Computed values

r2SCAN gives MgCu5 intermetallic in C2/m a shortest interatomic distance of 2.512 angstrom. r2SCAN gives TiPd intermetallic in P21/m a shortest interatomic distance of 2.689 angstrom. r2SCAN gives the calcium manganese phosphide Ca5MnP4 in Cm (remark: not the ground state) a shortest interatomic distance of 2.526 angstrom. r2SCAN predicts that Cd5S3Se2 in Cm has a shortest interatomic distance of 2.545 angstrom. HSE06 gives Cu2CdGeSeTe3 in Cm a shortest interatomic distance of 2.417 angstrom. r2SCAN predicts that TiNb10 intermetallic in C2/m has a shortest interatomic distance of 2.826 angstrom. HSE06 gives Cu2HfS2Se in C2/m a shortest interatomic distance of 2.285 angstrom. PBEsol gives CaIn3Bi2 intermetallic in C2/c a shortest interatomic distance of 3.083 angstrom. PBEsol gives the gadolinium oxide GdO2 in C2/m a shortest interatomic distance of 1.477 angstrom. HSE06 gives the rubidium gold bromide RbAuBr4 in P21/c a shortest interatomic distance of 2.434 angstrom. r2SCAN predicts that MnOF2 in P21/c has a shortest interatomic distance of 1.275 angstrom. r2SCAN gives ordered HgSe0.2Te0.8 in Cm a shortest interatomic distance of 2.678 angstrom.